First-principles data

compound; symmetry; theory; result
monoclinic Sr3Co2RhO9; C2; r2SCAN+U; "energy above the hull (EAH) 20 meV atom⁻¹; crystallographic density D_x 5.81 g/cc"
monoclinic C5H6N4O3; P21/c; r2SCAN+rVV10; "energy above the hull (EAH) 231 meV atom⁻¹; cohesive energy E_c 4.81 eV/atom; crystallographic density D_x 1.85 g/cc"